DFT results

formula & system & method & remark & gas-phase electronic contribution to ΔG‡ at 25 °C [kJ/mol] & continuum solvation contribution to the Gibbs energy of activation at 25 °C [kJ/mol] & contribution of the zero-point energy change to the free energy of activation at 25 °C [kJ/mol] & thermal enthalpy term ΔH‡_therm of the Gibbs energy of activation at 25 °C [kJ/mol] & -TΔS term in the Gibbs free energy barrier at 25 °C [kJ/mol] \\
\hline
Y–O bond cleavage in YCl$_{2}$(H$_{2}$O)-OY(OH)$_{2}$(H$_{2}$O) (a cluster model of Y$_{2}$O$_{3}$) by HF in aqueous solution & extra explicit waters: 3, etchant: 1 M, path: new group binds to the metal first & ωB97M-V/SMD//B3LYP-D4 & this method missed its lab check; the metal has fewer neighbors than in many solids, so may react far more easily than its film; the metal may hold too few waters; ωB97M-V's barriers on metals are below measured ones; forms with a further bridge, which can be much lower, were left out & 14.3 & 31.8 & -2.4 & -2.0 & 4.5 \\
aqueous cleavage of the Ga-N bond of Ga(OH)2(H2O)-NHGa(OH)2(H2O) (a cluster model of GaN) by NH2OH (by its O) & extra explicit waters: 3, etchant: 1 M, path: new group binds to the metal first & ωB97M-V/SMD//B3LYP-D4 & this method missed its lab check; the metal has fewer neighbors than in many solids, so may react far more easily than its film; the metal may hold too few waters; ωB97M-V's barriers on metals are below measured ones; forms with a further bridge, which can be much lower, were left out & 28.7 & 32.3 & -4.3 & -0.4 & 1.4 \\
cleavage of the Si–O bond by aqueous OH⁻ in the Si(OH)$_{2}$F-OSi(OH)$_{3}$ cluster model of SiO$_{2}$ & 6 additional explicit H₂O, etchant at 1 mol L⁻¹, associative reaction path & ωB97M-V/SMD//B3LYP-D4 & this method missed its lab check & 66.8 & -13.5 & -7.7 & 1.0 & -3.0 \\
aqueous cleavage of the In-O bond of In(OH)2(H2O)-OSn(OH)3 (a cluster model of an oxide of In, Ga, Zn or Sn, such as IGZO or ITO) by oxalic acid & extra explicit waters: 3, etchant: 1 M, path: new group binds to the metal first & ωB97M-V/SMD//B3LYP-D4 & this method missed its lab check; the metal has fewer neighbors than in many solids, so may react far more easily than its film; the metal may hold too few waters; ωB97M-V's barriers on metals are below measured ones; forms with a further bridge, which can be much lower, were left out & -56.9 & 122.1 & -7.9 & 0.1 & -1.9 \\
the aqueous cleavage of the Si-O bond of SiF2-O in the ring SiF2O(SiH2O)3 (a cluster model of SiO2) by HF & 3 further explicit waters, etchant at 1 mol/L, associative path & ωB97M-V/SMD//B3LYP-D4 & this method missed its lab check & 39.9 & -64.0 & 9.2 & -1.2 & 58.4 \\
aqueous cleavage of the Ge-O bond of GeH2(GeH3)-OH (a cluster model of germanium) by HF with H3O⁺ & microsolvated by 3 additional H2O, c(preassociated etchant) = 1 mol/L, associative path & ωB97M-V/SMD//B3LYP-D4 & this method missed its lab check; rough, as its top isn't a saddle & -78.8 & 29.7 & 13.5 & 2.0 & 47.8 \\
the aqueous cleavage of the Si-N bond of Si(OH)3-N(SiH3)2 (a cluster model of silicon nitride) by HF with acetic acid & 3 further explicit waters, etchant at 1 mol/L, its parts already together, associative path & ωB97M-V/SMD//B3LYP-D4 & this method missed its lab check; ωB97M-V's Si-N barriers are far below those from measured etch rates & -20.9 & 8.8 & 12.0 & -4.9 & 68.4 \\
the aqueous cleavage of the Si-B bond of Si(OH)3-BH3⁻ (a cluster model of boron-doped silicon) by HF & 3 further explicit waters, etchant at 1 mol/L, direct path with no adduct & ωB97M-V/SMD//B3LYP-D4 & this method missed its lab check & -48.3 & 74.7 & 2.6 & -0.8 & 50.1 \\
cleavage of the Si–Ge bond by aqueous HF$_{2}$⁻ in the Si(SiH$_{3}$)$_{2}$(OH)-GeH$_{3}$ cluster model of SiGe & 3 additional explicit H₂O, etchant at 1 mol L⁻¹, associative reaction path & ωB97M-V/SMD//B3LYP-D4 & this method missed its lab check; rough, as its top isn't a saddle; ωB97M-V's barriers for Ge and SiGe are far above those from measured etch rates & -8.8 & 15.4 & 0.4 & 1.8 & 48.4 \\
HF-mediated hydrolytic cleavage of the Si–F bond of Si(OH)$_{3}$-F in water & 3 additional explicit H₂O, etchant at 1 mol L⁻¹, associative reaction path & ωB97M-V/SMD//B3LYP-D4 & this method missed its lab check & -6.7 & 9.7 & 13.8 & -5.5 & 63.9 \\
Si–Ge oxidation reaction between HO$_{2}$⁻ and the SiH$_{3}$–GeH$_{3}$ molecular cluster model of SiGe in aqueous solution & explicit solvation by 3 extra waters, 1 molar etchant, oxidation in more than one elementary step & ωB97M-V/SMD//B3LYP-D4 & this method missed its lab check; ωB97M-V's barriers for Ge and SiGe are far above those from measured etch rates & -79.7 & 77.1 & 3.9 & 1.3 & 45.9 \\
breaking of the germanium-germanium bond in GeH$_{2}$(OH)-GeH$_{3}$ (a molecular model of germanium) by liquid water & in neat water with 3 additional explicit waters, direct route without adduct formation & ωB97M-V/SMD//B3LYP-D4 & this method missed its lab check; ωB97M-V's barriers for Ge and SiGe are far above those from measured etch rates & 195.1 & -86.7 & -1.0 & 0.0 & 39.1 \\